LAK on r²SCAN geometries run on amorphous In₂O₃, O atom (bonded to 4 In; 2.66 Å from the defect) at an O vacancy holding two H (charge 0; as two H on metals; the missing O was bonded to 4 In; nearest metals In at 2.1 Å, In at 2.4 Å, In at 2.7 Å, In at 2.8 Å and In at 3.5 Å) (remark: such values missed their lab check; a learned potential made the glass; includes a lasting rearrangement of the glass) finished: C_Q(¹⁷O) = 2.05 MHz
HSE06 (partly with r²SCAN force constants) + T-matrix and Boltzmann transport run on zinc-blende GaP (F-43m), interstitial H, charge -1, no free-carrier scattering, 1e20 defects/cm³ (remark: the same calculation in r2SCAN missed its lab check on dopants that give free carriers; the defect's scattering is probably a little low; may not be converged in the phonon mesh) finished: κ_ph at 300 K for a 20 nm phonon-boundary scattering length = 6.50 W m-1 K-1, κ_ph at 300 K for a 100 nm phonon-boundary scattering length = 13.5 W m-1 K-1, κ_ph at 300 K for a 1000 nm phonon-boundary scattering length = 24.2 W m-1 K-1
transition-state theory on r²SCAN+rVV10 run on clean W(110), dichlorobis(cyclopentadienyl)hafnium adsorbed on a full inhibitor layer of butanethiol (bound by BuSH → C4H9* + S* + ½ H2; 2.7 per nm²), less one molecule per cell,, 1.48 nm² cell (remark: not checked against measurements; the inhibitors move aside, over an unknown barrier; with estimated vibrations) finished: Arrhenius activation energy for molecular desorption (250 °C) = 0.97 eV, log10 of the pre-exponential factor for molecular desorption in s⁻¹ at 250 °C = 18.8, log10(k_des/s⁻¹) for molecular desorption at 150 °C = 7.2, log10(k_des/s⁻¹) for molecular desorption at 250 °C = 9.4, log10(k_des/s⁻¹) for molecular desorption at 350 °C = 10.9
transition-state theory on r²SCAN+rVV10 run on bare Co(0001), reaction MoCl3* → MoCl2* + Cl* (further dissociation; following MoCl5 → MoCl4* + Cl* and then MoCl4* → MoCl3* + Cl*; the grafted Mo is bonded to five Co of the surface), 0.84 nm² cell (remark: not checked against measurements; the reference surface isn't in its lowest form) finished: log10(k/s⁻¹) from the start of the reaction path at 100 °C = 10.8, log10(k/s⁻¹) from the start of the reaction path at 200 °C = 11.2, log10(k/s⁻¹) from the start of the reaction path at 300 °C = 11.5, log10(k/s⁻¹) from the start of the reaction path at 400 °C = 11.6
DFT (LDA) run on a bilayer of α-In2Se3 (fourfold side down) on α-In2Se3 (fourfold side up) midway between AcBbA BcCaB and AcBbA CaAbC stacking, under a vertical pressure of 0.5 GPa, sites lettered from the bottom, anions in capitals (remark: not checked against measurements; a layer's own planes slip at some shifts, so it may keep its form only by symmetry) finished: energy (enthalpy) relative to AcBbA BcCaB stacking = 28.01 meV per unit cell, interlayer spacing d (between the facing atomic planes) = 2.958 Å
optB88-vdW//r²SCAN+rVV10 run on clean Ru(0001), reaction [C3H8N]* + HfCp(NMe2)3 → NMe2* + [C3H8N]Hf(C5H5)(NMe2)2* (HfCp(NMe2)3 = (cyclopentadienyl)tris(dimethylamido)hafnium) at a full inhibitor layer of trimethylamine (bound by NMe3 → C3H8N* + ½ H2; 3.2 per nm²), less one molecule per cell,, 1.57 nm² cell (remark: not checked against measurements; a product has no bond to the surface, and might desorb) finished: reaction energy from the separated reactants to the adsorbed products = -0.31 eV
transition-state theory on optB88-vdW//r²SCAN+rVV10 (no better than guessing on published processes) run on Cu(111) (clean) vs. a-SiO₂ (4.1 OH nm⁻²), initial uptake of MoCl5 after the inhibitor 3-hexyne (100 Pa; a layer with a one-molecule gap in each cell wherever it stays), precursor at 10 Pa (remark: r2SCAN+rVV10 missed its lab check on sticking probabilities; first steps on ideal surfaces, not a film's selectivity; one patch of a glass that a learned potential made; the slab has a lower form; this approach missed its lab check on selectivity; uptake on Cu(111) may be too high; uptake on SiO2 may be too low) finished: base-10 logarithm of the uptake rate on Cu(111) relative to SiO₂ at 250 °C = 0.0, base-10 logarithm of the uptake rate on Cu(111) relative to SiO₂ at 400 °C = 0.4, base-10 logarithm of the uptake rate on Cu(111) relative to SiO₂ at 550 °C = 0.3
DFT (PBEsol) run on zirconium copper germanide ZrCuGe (Pnma), r2SCAN structure, axes b < a < c finished: ballistic conductance per unit area across the (001) plane = 0.315 ×10¹⁵ S/m², ballistic conductance per unit area across the (100) plane = 0.462 ×10¹⁵ S/m², ballistic conductance per unit area across the (010) plane = 0.327 ×10¹⁵ S/m², ballistic conductance per unit area across the (110) plane = 0.357 ×10¹⁵ S/m², ballistic conductance per unit area across the (101) plane = 0.427 ×10¹⁵ S/m², ballistic conductance per unit area across the (011) plane = 0.330 ×10¹⁵ S/m²
PBE0-D3(BJ)//ωB97X-D3(BJ) run on splitting of a free CoF(CO)₂ molecule into neutral Co(CO)₂ and F fragments (remark: not checked against measurements; the double hybrid and the other functionals disagree) finished: BDE(0 K) = 4.59 eV
rev-vdW-DF2//r²SCAN+rVV10 run on clean Mo(110), reaction Ru(tmm)(CO)3 → C7H5O3Ru* + H* (by C-H scission; Ru(tmm)(CO)3 = tricarbonyl(trimethylenemethane)ruthenium) at a full inhibitor layer of (dimethylamino)trimethylsilane (bound by SiMe3(NMe2) → SiC5H14N* + ½ H2; 2.0 per nm²), 1.54 nm² cell (remark: not checked against measurements) finished: reaction energy from the separated reactants to the adsorbed products = -1.15 eV
ωB97M-V/C-PCM//B3LYP-D4 run on attack of aqueous HCl that severs the Zn–O bond of Zn(OH)(H₂O)₂–OSn(OH)₃ (a molecular model of indium, gallium, zinc or tin oxides such as IGZO or ITO), 3 further explicit waters, etchant at 1 mol/L, its parts already together, a path on which the metal first binds the new group (remark: this method missed its lab check; the change with temperature is unreliable; the metal has fewer neighbors than in many solids, so may react far more easily than its film; the metal may hold too few waters; ωB97M-V's barriers on metals are below measured ones; forms with a further bridge, which can be much lower, were left out) finished: base-10 logarithm of the per-bond Eyring rate in s⁻¹ at 80 °C and a pre-associated etchant concentration of 1 mol L⁻¹ = 9.3
r²SCAN+rVV10 run on SnMe(NMe2)3 adsorbed on α-cristobalite SiO2(101) with 4.9 single silanols per nm², coverage 0.61 per nm², intact finished: adsorption-induced deformation energy of the surface = 0.46 eV, E(adsorbate in adsorbed geometry) − E(relaxed free adsorbate) = 0.24 eV, interaction energy of the deformed adsorbate and surface = -2.13 eV, E_c^nl contribution to E_ads = -0.52 eV
rev-vdW-DF2//r²SCAN+rVV10 run on NH₂/NH-terminated β-Si₃N₄(0001) (6.0 NH₂/nm², 6.0 NH/nm²), etch step (*N)2(*NH)SiCl + H2O(g) → (*N)2SiCl(OH)···*NH2 (H2O adding across the Si-N back bond (to *NH)), 1.50 nm² cell (remark: r2SCAN+rVV10 missed its lab check on barriers; other bonds change too; the product isn't quite the equation's) finished: energy barrier for the reverse reaction = 2.31 eV
r²SCAN+rVV10 run on pristine TiN (100) facet, surface N atom (bonded to 5 Ti, and to Mo of the adsorbate; level with the adsorbate-free surface's top heavy atom) beside the adsorbed product of the step MoF6 → MoF5* + F*, coverage 0.86 per nm² (remark: the program warned about the relaxation's electronic state; may be in another magnetic state; the product may have lower forms) finished: length of the shortest nitrogen–titanium bond = 2.02 Å, maximum N–Ti bond length = 2.18 Å, substrate–adsorbate bond distance d(N–Mo) = 2.11 Å
r²SCAN-D4//ωB97X-D3(BJ) run on dissociative electron ionisation of an isolated MoOClBr molecule giving neutral MoOCl, Br⁺ and 2 outgoing electrons (remark: not checked against measurements) finished: thermochemical threshold at 0 K = 15.68 eV
harmonic transition-state theory on r²SCAN+rVV10//rev-vdW-DF2 run on the reaction CN* → C* + N* on Ir(111) precovered with 7.8 CH per nm², 1.03 nm² cell (remark: the same calculation in rev-vdW-DF2 missed its lab check on clean surfaces' barriers; the barrier may be too high, as the path starts above the reactants' lowest state) finished: log10 k_fwd (s⁻¹) at 200 °C = -21.0, log10 k_fwd (s⁻¹) at 300 °C = -15.3, log10 k_fwd (s⁻¹) at 400 °C = -11.2, base-10 logarithm of the per-site reverse rate constant in s⁻¹ at 300 °C and unit coverages = -4.5